SrSc2ThO6 in Pmn21 was studied in r2SCAN, where its V/N equals 13 Å3/atom.
Y2Ir7 intermetallic in R-3m was studied in r2SCAN, where its V/N equals 17 Å3/atom.
Within r2SCAN, LiBaMg intermetallic in Imma is found to have a V/N of 35 Å3/atom.
TaW3C in P4/mmm was studied in r2SCAN, where its V/N equals 14 Å3/atom.
Within r2SCAN, Li2RuF6 (lithium ruthenium fluoride) in P42/mnm is found to have a V/N of 11 Å3/atom.
Within r2SCAN, Ba2Rh3ZnP4 in C222 is found to have a V/N of 20 Å3/atom.
Na2CdGeSe4 in I-4 was studied in r2SCAN+rVV10, where its V/N equals 28 Å3/atom.
Within r2SCAN+rVV10, RbMnFeF6 in Pmmm is found to have a V/N of 15 Å3/atom.
Within PBEsol, NpPt2Ge2 (neptunium platinum germanide) in P21/c is found to have a V/N of 18 Å3/atom.
Cs2NiSb2 (cesium nickel antimonide) in Immm was studied in r2SCAN, where its V/N equals 39 Å3/atom.
ScNiGa5 intermetallic in P4/mmm was studied in r2SCAN, where its V/N equals 16 Å3/atom.
BaRu5P3 (barium ruthenium phosphide) in Cmcm was studied in PBE, where its V/N equals 16 Å3/atom.